Simulation summary

CdZnTe₂ (110) covered by Ti₅Ge₃ / r2SCAN / interface energy 0.957 J/m²
InAlAs₂ (110) covered by beryllium / r2SCAN / interface energy 1.68 J/m²
Au on SiGe(110) / r2SCAN / interface energy 0.562 J/m²
zinc telluride (110) covered by calcium / r2SCAN / interface energy -3.65 J/m²
Bi on InP(001) / r2SCAN / interface energy 0.568 J/m²
indium arsenide (110) covered by beryllium / r2SCAN / interface energy 1.71 J/m²
germanium (111) covered by Ca₅Si₃ / r2SCAN / interface energy 0.0234 J/m²
zinc selenide (001) covered by PtGa₂ / r2SCAN / interface energy 0.855 J/m²
aluminum arsenide (110) covered by NiGa / r2SCAN / interface energy 1.10 J/m²
germanium (110) covered by ruthenium / r2SCAN / interface energy 1.15 J/m²
gallium phosphide (110) covered by zirconium / r2SCAN / interface energy -1.89 J/m²
zinc selenide (001) covered by trichromium silicide / r2SCAN / interface energy 2.02 J/m²